Calculated properties

Q: What does PBEsol give for a (101)-oriented surface of W2Mo5 intermetallic (No. 139) (9.3 Å film)?
A: The calculated band gap is 0.00 eV.

Task: estimate the rev-vdW-DF2 result for Te substituting for Se (site 3 of 5) in NbMo3S3Se5 (Cm) (1 in 10).
Answer: density of states within about 0.4 eV of the Fermi level 0.348 states/eV per atom

Q: What does r2SCAN give for YZnRhGe2 (I-4m2)?
A: The lattice constant a is 4.024 Å, the lattice constant c is 10.81 Å, the density is 7.634 g/cm³, the mean distance to the nearest neighbour is 2.601 Å and the shortest distance between two atoms is 2.460 Å.

Q: What does r2SCAN give for a (110)-oriented surface of L21 GaRu2Mn (8.4 Å film) (remark: not the ground state; doubtful)?
A: The surface energy is 2.34 J/m2.

Q: What does EV93 give for a (001)-oriented surface of Cd3O2Cl2 (No. 14) (14.9 Å film)?
A: The ionization potential is 5.62 eV.

Q: What does DD-RSH-CAM give for a neutral Cr vacancy defect in potassium chromium oxide (K2Cr2O7) (No. 15) (44-atom cell)?
A: The calculated widest gap near the Fermi level is 4.713 eV, the calculated gap between filled and empty levels is 4.713 eV, the net spin moment of the cell is 6 μB and the largest spin moment on one atom is 1.776 μB.

Task: estimate the HSE06 result for the (010) surface of SrLaAuSTe2 (Cmcm) (21.6 Å film).
Answer: calculated band gap 1.35 eV

Task: estimate the rVV10 result for a neutral Se antisite on the vanadium site in molybdenum vanadium selenide (MoVSe4) (No. 51) (24-atom cell) (remark: doubtful).
Answer: net spin moment of the cell 1.047 μB

Task: estimate the LDA result for Se replacing P in Sc2PAs (No. 166) (1 in 13).
Answer: density of states within about 0.4 eV of the Fermi level 0.163 states/eV per atom

Q: What does r2SCAN give for a (11-20)-oriented surface of CoPt2Cu2 intermetallic (No. 160) (5.3 Å film)?
A: The density of states within about 0.2 eV of the Fermi level is 0.524 states/eV per atom, the spin polarisation near the Fermi level is -32.13 % and the largest spin moment on one atom is 2.165 μB.

Task: estimate the HSE06 result for a neutral As antisite on the P site in MgCa2PAs (No. 36) (30-atom cell).
Answer: calculated widest gap near the Fermi level 2.052 eV and calculated gap between filled and empty levels 2.052 eV

Q: What does rMS-RPBEl give for a neutral C self-interstitial in Cr2CeCSi2 (No. 123) (24-atom cell, from the pure elements) (remark: doubtful: it includes the strain energy of another functional's geometry)?
A: The formation energy is 2.81 eV.

Task: estimate the SevenNet-0 (machine-learned potential) result for H replacing F in a sheet of UO2F2 (1 in 14).
Answer: substitution energy 4.98 eV

Task: estimate the PBEsol result for a (110)-oriented surface of rutile RuO2 (6.3 Å film).
Answer: work function 5.57 eV
In experiments on RuO2 (P42/mnm), the work function is 4.8 eV.

Q: What does GLLB-SC give for the (010) surface of BeZnS2 (Pmn21) (7.2 Å film)?
A: The calculated smallest direct gap is 5.185 eV.

Task: estimate the r2SCAN+D3(BJ)-ATM result for Zn replacing Ge in Ge2N2O (No. 8) (1 in 12).
Answer: net spin moment of the cell 2 μB and largest spin moment on one atom 0.660 μB

Q: What does rMS-RPBEl give for W replacing Sc in Mg6LaSc intermetallic (No. 123) (1 in 4) (remark: doubtful: it includes the strain energy of another functional's geometry)?
A: The substitution energy is 3.40 eV.

Task: estimate the TM result for a (110)-oriented surface of HfNb2Mo intermetallic (No. 123) (9.1 Å film).
Answer: density of states within about 0.2 eV of the Fermi level 0.965 states/eV per atom

Q: What does PBEsol give for a (001) film of SrMgZn intermetallic (about 8 Å thick (on the ordered crystal's own axes), with Eu for the outermost Sr)?
A: The work function is 2.42 eV.

Task: estimate the TASK result for Hf replacing Nb in monoclinic NbAlO4 (1 in 6).
Answer: net spin moment of the cell 1.002 μB and largest spin moment on one atom 0.648 μB

Task: estimate the HSEsol+SOC result for a (001) film of Au2Cu3 intermetallic (about 15 Å thick, with Pd for the outermost Au).
Answer: work function 4.58 eV

Q: What does PET-OMAD-S (machine-learned potential) give for PdZn5 intermetallic (No. 189)?
A: The formation energy is -0.27 eV/atom.

Task: estimate the PBEsol result for Ge4S2SeTe (No. 160).
Answer: formation energy -0.21 eV/atom

Task: estimate the HSE06 result for CdZn15S10Te6 (No. 156) (middle pair).
Answer: lattice constant a 8.106 Å, lattice constant c 26.49 Å and shortest distance between the two Cd atoms 5.597 Å